Calculated properties

[transition-state theory on optB88-vdW//r2SCAN+rVV10] amorphous Si3N4 with 4.3 NH2 and 4.3 NH per nm², carrying the product of N-H* + WF6 → N-WF5* + HF, H2 adsorbed, 1.16 nm² cell, gas at 10 Pa (remark: not checked against measurements; one patch of a glass that a learned potential made; the precursor's own reaction is doubtful; the slab has a lower form): log10 θ_mol,eq (fractional, non-reactive) at 250 °C = -7.5
[transition-state theory on r2SCAN+rVV10] a-SiO2 (4.1 OH/nm²), acetylacetone (enol) adsorbed, 1.45 nm² cell, gas at 10 Pa (remark: not checked against measurements; one patch of a glass that a learned potential made; the slab has a lower form): log10 θ_mol,eq (fractional, non-reactive) at 250 °C = -3.5
[transition-state theory on rev-vdW-DF2//r2SCAN+rVV10] a-Al2O3 (7.2 OH/nm²), MoCl5 adsorbed on a full inhibitor layer of methanethiol (bound by MeSH + OH* → CH3S* + H2O; 4.5 per nm²), 1.11 nm² cell, gas at 10 Pa (remark: not checked against measurements; one patch of a glass that a learned potential made; the slab has a lower form; with estimated vibrations): log10 θ_mol,eq (fractional, non-reactive) at 400 °C = -5.5
[transition-state theory on r2SCAN+rVV10] bare Cu(111) surface, bis(ethylcyclopentadienyl)ruthenium adsorbed on a full inhibitor layer of CF3COOH (bound by CF3COOH → C2O2F3* + ½ H2; 6.1 per nm²), 1.48 nm² cell, gas at 10 Pa (remark: not checked against measurements; the adsorbed precursor is ionized, so this holds only at about one per cell; with estimated vibrations): log10 θ_mol,eq (fractional, non-reactive) at 250 °C = -6.3
[transition-state theory on rev-vdW-DF2//r2SCAN+rVV10] bare W(110), tetrakis(dimethylamido)zirconium adsorbed on a full inhibitor layer of butanethiol (bound by BuSH → C4H9* + S* + ½ H2; 2.7 per nm²), 1.48 nm² cell, gas at 10 Pa (remark: not checked against measurements; with estimated vibrations): log10 θ_mol,eq (fractional, non-reactive) at 250 °C = -11.0
[transition-state theory on optB88-vdW//r2SCAN+rVV10] clean (100)-oriented TiN surface, MoO2Cl2 adsorbed on a full inhibitor layer of 3-hexyne (bound by hexyne → C6H9* + ½ H2; 2.8 per nm²), 1.78 nm² cell, gas at 10 Pa (remark: not checked against measurements; its electronic state is in doubt; with estimated vibrations): log10 θ_mol,eq (fractional, non-reactive) at 400 °C = 0.0
[transition-state theory on optB88-vdW//r2SCAN+rVV10] bare Ru(0001), tetraisopropoxohafnium adsorbed on a full inhibitor layer of (dimethylamino)trimethylsilane (bound by SiMe3(NMe2) → SiC5H14N* + ½ H2; 1.9 per nm²), 1.57 nm² cell, gas at 10 Pa (remark: not checked against measurements; with estimated vibrations): log10 θ_mol,eq (fractional, non-reactive) at 250 °C = -9.5
[transition-state theory on optB88-vdW//r2SCAN+rVV10] monoclinic HfO2(001) after amination to coverages of 3.8 nm⁻² bridging NH2 and 3.8 nm⁻² bridging OH, (dimethylamino)trimethylsilane adsorbed, 1.06 nm² cell, gas at 10 Pa (remark: not checked against measurements; the slab has a lower form): log10 θ_mol,eq (fractional, non-reactive) at 250 °C = -6.3